WC-type NbN (11-20) [#187], 5.9 Å film / GGA-PBE / electronic DOS in a window of about ±0.2 eV centered on the Fermi energy 0.623 states/eV per atom
La4AgHgCu2Sb8 [I-42m] / PET-MAD-S 1.6 (machine-learned potential) / V/N 26.1 Å³/atom
CoIrRu [#156] / DFT-LDA (remark: doubtful) / net magnetization 0.43 μB/atom
W2MoN3 [Pmn21] / PET-MAD-S 1.6 (machine-learned potential) / bulk modulus B 321 GPa
InGa2Al3N6 [P1], neutral Ga vacancy (site 1 of 2), 24-atom cell, from the pure elements / r²SCAN / E_f 7.11 eV
Cu6AlSn [Pmm2] / r²SCAN / electronic DOS in a window of about ±0.4 eV centered on the Fermi energy 0.275 states/eV per atom
ordered ScGa₀.₅Al₀.₅O₃ [#146] / MACE-MPA-0+D3(BJ) (machine-learned potential) / G_VRH 90.58 GPa / E_Hill 234.7 GPa / C11 347.8 GPa / C12 159.8 GPa / C13 114.3 GPa / C33 272.2 GPa
ZnSiN2 [R3m], O substituting for N (next to 3 Si and 1 Zn), 1 in 14 / GGA-PBEsol (remark: doubtful) / net μ_spin per cell 0.211 μ_B / largest on-site spin moment 0.008 μ_B
trigonal ZrLi₂F₆, neutral Li vacancy, 27-atom cell / TPSS / net μ_spin per cell 1 μ_B / largest on-site spin moment 0.083 μ_B
GeBi₂Se₄ [#160] / r2SCAN+rVV10 / V/N 27.3 Å³/atom
VTiO₄ (100) [#65], 12.8 Å film / DFT-LDA (remark: doubtful) / near-EF spin polarization 58.69 %
BiSb3Te6 [Cm], Ti substituting for Sb (site 2 of 3), 1 in 9 / PBE+D3(BJ) / substitutional energy -0.92 eV
MoSeTe [#160], two-dimensional crystal, 4 layers / r²SCAN / computed energy band gap 0.00 eV
ordered In₀.₆Al₀.₄As [#8], Te-on-As substitution (site 2 of 5), 1 in 15 / r²SCAN / a 14.02 angstrom / lattice constant b 4.208 angstrom / length of lattice vector c 10.41 angstrom / mean dopant–neighbour distance over the 4 closest atoms 2.838 angstrom / ΔV_atom/V_atom 2.726 %
TiCrN2 [P4/mmm] / MACE-MPA-0 (machine-learned potential) / formation energy per atom -1.08 eV/atom
FeCo2NiB2 [Fmm2], (110) surface, 5.4 Å film / BLYP (remark: doubtful: it includes the strain energy of another functional's geometry) / γ_surf 1.72 J m-2
RuMoN₂ [#194], neutral Mo vacancy, 32-atom cell, from the pure elements / GGA-PBEsol / E_f 1.31 eV
Ta₄C₃Si [#194], As-on-Si substitution, 16.7% As / r2SCAN+D3(BJ) / electronic DOS in a window of about ±0.4 eV centered on the Fermi energy 0.325 states/eV per atom
CaNa₂OF₂ [#123], Cd-on-Na substitution, 1 in 8 / PW91 / substitutional energy 2.44 eV
MoGe₂ [#62] / r²SCAN / electronic DOS in a window of about ±0.4 eV centered on the Fermi energy 0.126 states/eV per atom
ordered NiS₀.₅Te₀.₅ [#160], two-dimensional crystal, 2 layers / PBE+D3(BJ) / electronic DOS in a window of about ±0.2 eV centered on the Fermi energy 0.618 states/eV per atom
InGaSSe [R3m], sheet, 3 layers / r2SCAN+D4 (remark: doubtful) / EA 4.48 eV
In₂CS [#156] / HSE06+D4 / computed smallest direct gap 0.469 eV
low quartz (SiO₂), (0001) slab, 10.9 Å film / PBEsol+D3 / computed energy band gap 3.91 eV [experiment: bulk SiO2 (quartz, P3121): band gap = 9.0 eV (approximate)]